{"compound": "SnZrSe₂S₂", "space_group": "P4̄", "system": "V_Sn⁰ defect (next to 4 S), 24-atom supercell", "method": "r²SCAN", "average outward relaxation of the first-neighbor shell around the defect [Å]": -0.866, "maximum displacement of a host atom from its unrelaxed position [Å]": 1.235}
{"compound": "Al₃Ga₅Sb₈", "space_group": "Cm", "system": "V_Sb⁰ defect (site 7 of 8), 48-atom supercell", "method": "r²SCAN", "average outward relaxation of the first-neighbor shell around the defect [Å]": -0.435, "maximum displacement of a host atom from its unrelaxed position [Å]": 0.815}
{"compound": "Zr2Pt3NiSi4", "space_group": "P-4m2", "system": "neutral Ni vacancy, 40-atom cell", "method": "r²SCAN", "average outward relaxation of the first-neighbor shell around the defect [Å]": -0.104, "maximum displacement of a host atom from its unrelaxed position [Å]": 0.106}
{"compound": "TiZnN₂", "space_group": "I4̄2d", "system": "V_Ti⁰ defect, 40-atom supercell", "method": "r²SCAN", "average outward relaxation of the first-neighbor shell around the defect [Å]": 0.304, "maximum displacement of a host atom from its unrelaxed position [Å]": 0.310}
{"compound": "NiPdSrSb₂", "space_group": "P4/nmm", "system": "V_Ni⁰ defect, 30-atom supercell", "method": "r²SCAN", "average outward relaxation of the first-neighbor shell around the defect [Å]": 0.070, "maximum displacement of a host atom from its unrelaxed position [Å]": 0.127}
{"compound": "AgVF6", "space_group": "C2/m", "system": "neutral Ag vacancy, 32-atom cell", "method": "PBEsol", "average outward relaxation of the first-neighbor shell around the defect [Å]": 0.004, "maximum displacement of a host atom from its unrelaxed position [Å]": 0.207}
{"compound": "GaAg₂Mg₆", "space_group": "P3̄m1", "system": "Ga_Ag⁰ defect, 36-atom supercell", "method": "r²SCAN", "average outward relaxation of the first-neighbor shell around the defect [Å]": 0.012, "maximum displacement of a host atom from its unrelaxed position [Å]": 0.116}
{"compound": "HgAl2SeTe3", "space_group": "P1", "system": "neutral Se-on-Te antisite (site 1 of 3), 35-atom cell", "method": "HSE06", "average outward relaxation of the first-neighbor shell around the defect [Å]": -0.099, "maximum displacement of a host atom from its unrelaxed position [Å]": 0.141}